SiH2Cl on EtCp-covered Ni/Si-terminated NiSi(111) (1.9 EtCp per nm²), periodic surface cell of 1.54 square nanometres / rev-vdW-DF2 / net Bader charge on the adsorbate -0.21 e / work function change on adsorption 0.25 eV / highest harmonic wavenumber of the adsorbate 2126 cm-1
V_O defect in the Ti3AlC(001)–m-HfO2(001)–Ti3AlC(001) sandwich, interface #2, 6.7 Å from the electrode's outermost atomic layer, in the monoclinic phase of HfO2, CN = 4 (Hf), 7.5×10¹³/cm² / HSE06 hybrid DFT (remark: one site in one model; includes a false magnetism of the electrode; not checked against measurements) / formation energy at the electrode's Fermi level (against O2 molecules) 6.42 eV / scavenging energy to move this site's O into the electrode (negative if favourable) (between the electrode's inner atoms) 2.43 eV / scavenging energy to move this site's O into the electrode (negative if favourable) (in a vacancy of C that the electrode already has) 1.15 eV / energy to move this site's O to the nearer interface (negative if favourable) 1.11 eV